amorphous oxide of Ga and Zn in the atomic ratio 5:1, Ga atom (neighbours O at 1.90, 1.92, 2.00 and 2.00 Å; H at 1.61 Å; nearest metal Ga at 2.93 Å; 1.61 Å from the defect) at an O vacancy with one H 2.1 Å away (charge -1; as H on metal; the missing O was bonded to 3 Ga; the metals nearest to the vacant site are Ga at 1.5 Å, Ga at 1.6 Å, Ga at 2.1 Å, Ga at 3.2 Å and Zn at 3.3 Å) by HSE06 on r2SCAN geometries (remark: such values missed their lab check; a learned potential made the glass; metals trap two of the electrons) -> gallium-71 quadrupolar coupling C_Q -23.1 MHz, η (EFG) 0.87
amorphous oxide of In and Ga in the atomic ratio 1:5, Ga atom (bonded to 4 O; to 5 O without the defect; 3.95 Å from the defect) at an O vacancy holding one H (charge +1; as H on metal; the missing O was bonded to 1 In and 2 Ga; nearest metals Ga at 1.7 Å, Ga at 1.8 Å, In at 2.6 Å, Ga at 3.3 Å and In at 3.7 Å) by HSE06 on r2SCAN geometries (remark: such values missed their lab check; a learned potential made the glass) -> gallium-71 quadrupolar coupling C_Q -18.9 MHz